According to DD-r2SCANH with spin-orbit coupling, Cs₃YF₆ (cesium yttrium fluoride) (No. 148) has a difference between the lowest direct and fundamental band gaps (E_dir − E_g) in DD-r2SCANH of 0.00 eV.
At the DD-r2SCANH level, KSiF5·H2O (Cm) shows a difference between the lowest direct and fundamental band gaps (E_dir − E_g) in DD-r2SCANH of 0.00 eV.
According to DD-r2SCANH with spin-orbit coupling, RbBiP₂O₇ (No. 8) has a difference between the lowest direct and fundamental band gaps (E_dir − E_g) in DD-r2SCANH of 0.35 eV.
According to DD-r2SCANH with spin-orbit coupling, Ba₂PdH₄ (barium palladium hydride) (No. 62) has a difference between the lowest direct and fundamental band gaps (E_dir − E_g) in DD-r2SCANH of 0.10 eV.
At the DD-r2SCANH with spin-orbit coupling level, Rb₃K₅O₄ (rubidium potassium oxide) (No. 215) shows a difference between the lowest direct and fundamental band gaps (E_dir − E_g) in DD-r2SCANH of 0.00 eV.
According to DD-r2SCANH with spin-orbit coupling, YBiCl6 (P-3) has a difference between the lowest direct and fundamental band gaps (E_dir − E_g) in DD-r2SCANH of 0.02 eV.
According to DD-r2SCANH with spin-orbit coupling, In₃GaS₄ (indium gallium sulfide) (No. 187) has a difference between the lowest direct and fundamental band gaps (E_dir − E_g) in DD-r2SCANH of 0.02 eV.
According to DD-r2SCANH with spin-orbit coupling, Tl₂PtF₆ (thallium platinum fluoride) (No. 225) has a difference between the lowest direct and fundamental band gaps (E_dir − E_g) in DD-r2SCANH of 0.00 eV.
According to DD-r2SCANH with spin-orbit coupling, Lu2Hf4O11 (Cm) has a difference between the lowest direct and fundamental band gaps (E_dir − E_g) in DD-r2SCANH of 0.00 eV.
According to DD-r2SCANH with spin-orbit coupling, scheelite-type silver pertechnetate has a difference between the lowest direct and fundamental band gaps (E_dir − E_g) in DD-r2SCANH of 0.17 eV.
According to DD-r2SCANH, BeSc(OH)5 (Cc) has a difference between the lowest direct and fundamental band gaps (E_dir − E_g) in DD-r2SCANH of 0.00 eV.
According to DD-r2SCANH with spin-orbit coupling, Lu₂CI₂ (No. 166) has a difference between the lowest direct and fundamental band gaps (E_dir − E_g) in DD-r2SCANH of 0.90 eV.